Ag₂SrO₂ (space group P3̄m1, No. 164) by LDA => calculated energy gap 0.00 eV
NaAc₂FeO₆ (space group Fm3̄m, No. 225) by BEEF-vdW (remark: not the ground state) => calculated energy gap 0.67 eV